Computed values

formula; system; theory; remark; result
bare Si(100) p(2×2) surface with tilted dimers; Cl atom (bonded to Si of the surface) of the adsorbed product of the step SiMe3Cl → SiMe3* + Cl*, surface coverage 0.85 nm⁻²; r2SCAN ΔSCF on r2SCAN+rVV10 geometries; "not checked against measurements; the product may have lower forms"; "Cl 2p3/2 core-electron binding energy (CEBE) shift referenced to Cl attached to Si in an isolated Si(CH3)3Cl molecule -1.27 eV; initial-state part of the Cl 2p3/2 shift (relative to Cl bonded to Si in gaseous SiMe3Cl) 0.88 eV; final-state (screening) part of the Cl 2p3/2 shift (relative to Cl bonded to Si in gaseous SiMe3Cl) -2.15 eV"
a regular Zn-O bond near the interface of amorphous Al2O3 on amorphous InGaZn4O7; 0.2 Å into the amorphous Al2O3 from interface 1, total charge 0, reaction: Zn-O + H2O → Zn-OH + H-O; DFT (r2SCAN); "one path at one site in one model; not checked against measurements"; "Ea,fwd 1.39 eV; Ea,rev 1.28 eV; energy of the final state relative to the initial state 0.11 eV"
non-crystalline In2O3; "O atom (bonded to 4 In; to 3 In without the defect; 3.27 Å from the defect) at interstitial H (charge -1; as a hydroxyl; nearest metals In at 2.4 Å, In at 2.5 Å, In at 2.6 Å, In at 2.8 Å and In at 3.1 Å)"; DFT (r2SCAN); "not checked against measurements; a learned potential made the glass; the structure isn't a minimum in HSE06; metals trap two of the electrons, and in HSE06 such forms are almost never as stable as charge +1; includes a lasting rearrangement of the glass; without the cell's charged background, about 0.2 eV higher per unit of positive charge; with the core hole its sign may differ"; "O 1s BE shift (initial state only) vs. mean O BE of the defect-free film -0.08 eV; initial-state chemical shift of the O 1s XPS binding energy from the same atom's defect-free value 0.16 eV"
monoclinic (P21/c) ZrO2 with Sc on 6.25% of the cation sites and compensating vacancies on 1.56% of the O sites; clamped to the polar phase's (111) plane at 0% biaxial strain, in its own lowest orientation, one quasi-random Zr30Sc2O63 cell; DFT (r2SCAN); "not checked against measurements; the monoclinic phase is strongly distorted"; "one third of the trace of the static dielectric tensor at fixed strain 27.6; out-of-plane static dielectric constant at constant strain, long axis about 55° and twofold axis about 55° off the film normal, the normal lying in its acute angle 23.1; average high-frequency dielectric constant ε∞ 4.80; smallest principal component of the clamped static dielectric tensor 17.6; intermediate principal static κ at fixed strain 25.4; highest principal component of the static clamped-strain permittivity 39.8"